Computed values

A neutral Cd vacancy in a sheet of CdCl2 (36-atom cell) was studied in HSEsol, where its computed maximum bandgap in the neighbourhood of the Fermi energy equals 4.823 eV, its computed HOMO-LUMO gap equals 0.229 eV, its cell spin magnetic moment equals 2 μB and its largest atomic spin magnetic moment equals 0.214 μB.